Ag7Cu (110) (space group P4/mmm, No. 123), 4.0 Å film by hybrid DFT (HSE06) => electronic density of states near the Fermi level (within about 0.2 eV) 0.233 states/eV per atom
Sc4HfAl2 (space group R-3m) by LDA (VWN) => electronic density of states near the Fermi level (within about 0.2 eV) 1.187 states/eV per atom
PtCu4 (101) (space group I4/mmm, No. 139), 10.8 Å film by DFT (r2SCAN) => electronic density of states near the Fermi level (within about 0.2 eV) 0.353 states/eV per atom
La4Ag3Cu (110) (space group P4/mmm, No. 123), 13.1 Å film by vdW-DF-C09 (remark: doubtful) => electronic density of states near the Fermi level (within about 0.2 eV) 1.117 states/eV per atom
K3WS4 (001) (space group I-43m, No. 217), 19.0 Å film by r2SCAN+SOC (remark: doubtful) => electronic density of states near the Fermi level (within about 0.2 eV) 0.744 states/eV per atom
NbPt2 (110) (space group I4/mmm, No. 139), 9.6 Å film by vdW-DF-cx => electronic density of states near the Fermi level (within about 0.2 eV) 0.627 states/eV per atom
CaLa4Te5 (space group I4/mmm, No. 139) by hybrid DFT (HSE06) => electronic density of states near the Fermi level (within about 0.2 eV) 0.464 states/eV per atom
Cs2IrClBr5 (space group I4mm, No. 107) by r2SCAN+D3(BJ)-ATM => electronic density of states near the Fermi level (within about 0.2 eV) 0.679 states/eV per atom, DOS spin polarization near E_F -93.39 %, largest atomic spin magnetic moment 0.561 μB